| Compound | Space group | Case | Method | Remark | Result |
|---|---|---|---|---|---|
| C4H8Cl2NpO3 | C2/c | (001) surface, ending in HCl over H, from the bulk band edges | HSE06 hybrid DFT | - | ionization potential 8.5 eV |
| alpha-Al2O3 | R-3c | Ge on Al's site next to Ge on Al's site | r2SCAN meta-GGA | some electrons of Ge_Al–Ge_Al(-4) may be the host's own; some electrons of Ge_Al(-3) may be the host's own | binding energy E_b ((Ge_Al–Ge_Al) (q = -4) formed from Ge_Al (q = -3) + Ge_Al (q = -1), > 0 is attractive) -0.46 eV |
| orthorhombic perovskite potassium niobate | - | (100) surface plane, terminated by a half-occupied layer of KO, with NbO2 beneath | r2SCAN meta-GGA | - | outward shift δz of outer K atoms with respect to mid-slab 0.17 Å; outward shift δz of outer O atoms with respect to mid-slab 0.09 Å |
| ZrCu2S3 | P2_1/m | - | r2SCAN+rVV10 | - | mean atomic volume 19 Å³/atom |
| Ba2MgB2O6 | R-3m | (01-18) surface plane, terminated by 2 O, with B beneath, from the bulk band edges | HSE06 hybrid DFT | - | electron affinity (EA) -1.1 eV |
| HfO2 | Pca21 | Al on Hf's site next to Al on Hf's site | r2SCAN meta-GGA | - | metastable ε(-1/-2) − E_v 0.64 eV |
| Ti3O3N2 | Cmcm | point defect S_N | r2SCAN with HSE06 band edges | further charges may be stable | ε(+1/0) − E_v 2.72 eV; E_c − ε(+1/0) 0.01 eV |
| SrSn | Cmcm | (110) surface, ending in Sr over Sn | r2SCAN meta-GGA | - | specific surface energy 0.8 J m⁻² |